First-principles data

Compound, Symmetry, Case, Functional, Remark, Result
ScInO3, R3c, -, MACE-MPA-0 (machine-learned potential), without LO-TO splitting, top optical phonon 606 cm⁻¹
Sr4As2O, I4/mmm, "Sb_{As} defect, substituted fraction x = 1/10", r2SCAN, -, substitution energy 0.21 eV
BiSbSeTe2, R3m, "2D form, 2-layer-thick film", PBE+D3, doubtful, ionization potential 5.03 eV
W3MoSi8, P2/m, "W_{Si} (q = 0) defect (site 3 of 4), 24 atoms per supercell, pure elements as reference", rev-vdW-DF2, doubtful: it includes the strain energy of another functional's geometry, defect formation energy 3.71 eV
layered hexagonal AlN (10-10), P63/mmc, thickness t = 14.3 Å, PBE, -, mean distance to the nearest neighbour 1.901 Å; distance between the film's outermost nuclei 12.49 Å; shortest distance between two atoms 1.871 Å
Al2O3, Pnnm, "P_{O} defect (2-fold site), with 16.7% phosphorus", PBE, -, lattice constant a 4.707 Å; lattice constant b 10.62 Å; lattice constant c 2.986 Å; mean distance from the doped site to its 2 nearest neighbours 2.297 Å; change in volume per atom 7.998 %
LaCuOSe (100), P4/nmm, thickness t = 6.0 Å, r2SCAN, -, electron affinity 2.11 eV
SnGeS4, P3m1, "In substituting for Sn, 1 in 4", HSE06, -, theoretical widest gap near the Fermi level 0.787 eV; theoretical gap between filled and empty levels 0.000 eV; net spin moment of the cell 1 μB; largest spin moment on one atom 0.120 μB
Pt6AgAu5, I4mm, -, PET-OMat-S (machine-learned potential), -, shear modulus (Hill average) 28.42 GPa; Young's modulus (Hill average) 80.72 GPa; highest zone-centre vibration of the computed cell 169.0 cm⁻¹; energy of mixing from PtAu and PtAg in the P4/mmm structure -9.589 meV/atom
SnGeBr2I2, P2/m, "Ga_{Sn} defect, substituted fraction x = 1/4", rVV10, -, substitution energy 0.72 eV
B2 ScRh, -, -, B3LYP, -, theoretical gap between filled and empty levels 0.000 eV
GeSi15, P3m1, "P substituting for Si (site 1 of 15), 1 in 45", HSE06, doubtful, net spin moment of the cell 0.500 μB; largest spin moment on one atom 0.015 μB